DFT results

- ZnSiSbAs (space group Pc), (2,2) superlattice: PET-OMat-S (machine-learned potential) shear modulus (VRH average) 32.99 GPa, polycrystalline Young's modulus (Hill) 82.66 GPa, Poisson's ratio νH in the Hill approximation 0.253, longitudinal acoustic velocity (polycrystalline average) 4.560 km/s, isotropic aggregate VS 2.623 km/s, Debye temperature from elastic wave velocities 296.1 K
- CoCuAuNi2 (space group Pmn21), (2,2) superlattice: EAM (force field) shear modulus (VRH average) 42.33 GPa, polycrystalline Young's modulus (Hill) 114.3 GPa, Poisson's ratio νH in the Hill approximation 0.351, longitudinal acoustic velocity (polycrystalline average) 3.963 km/s, isotropic aggregate VS 1.901 km/s, Debye temperature from elastic wave velocities 275.0 K
- ZrTaCo (space group Fmmm): MACE-MPA-0 (machine-learned potential) shear modulus (VRH average) 48.29 GPa, polycrystalline Young's modulus (Hill) 132.9 GPa, Poisson's ratio νH in the Hill approximation 0.376, longitudinal acoustic velocity (polycrystalline average) 4.723 km/s, isotropic aggregate VS 2.103 km/s, Debye temperature from elastic wave velocities 275.9 K
- Zn4TeSSe2 (space group P2221), (2,2) superlattice: PET-OMat-S (machine-learned potential) shear modulus (VRH average) 26.64 GPa, polycrystalline Young's modulus (Hill) 68.65 GPa, Poisson's ratio νH in the Hill approximation 0.289, longitudinal acoustic velocity (polycrystalline average) 4.243 km/s, isotropic aggregate VS 2.313 km/s, Debye temperature from elastic wave velocities 265.8 K
- Nb2RuPt3 (space group R-3m): PET-OMat-S (machine-learned potential) shear modulus (VRH average) 110.2 GPa, polycrystalline Young's modulus (Hill) 285.3 GPa, elastic modulus C11 405.9 GPa, elastic modulus C12 180.6 GPa, elastic modulus C13 136.3 GPa, elastic modulus C33 375.5 GPa
- NaAgCd2In2S6 (space group Pc), 2 + 2 superlattice: PET-OMat-S (machine-learned potential) shear modulus (VRH average) 14.49 GPa, polycrystalline Young's modulus (Hill) 39.20 GPa, Poisson's ratio νH in the Hill approximation 0.353, longitudinal acoustic velocity (polycrystalline average) 3.950 km/s, isotropic aggregate VS 1.882 km/s, Debye temperature from elastic wave velocities 211.9 K
- Sc4CoZnAlGa (space group R3m), (1,1) superlattice: SevenNet-0 (machine-learned potential) shear modulus (VRH average) 18.50 GPa, polycrystalline Young's modulus (Hill) 51.26 GPa, maximum phonon frequency at Γ (simulation cell) 243.0 cm⁻¹, Poisson's ratio νH in the Hill approximation 0.385, longitudinal acoustic velocity (polycrystalline average) 4.644 km/s, isotropic aggregate VS 2.006 km/s
- HfTiZr2S2Se6 (space group Pm), (1,1) superlattice: SevenNet-0+D3(BJ) (machine-learned potential) shear modulus (VRH average) 17.62 GPa, polycrystalline Young's modulus (Hill) 44.74 GPa, Poisson's ratio νH in the Hill approximation 0.270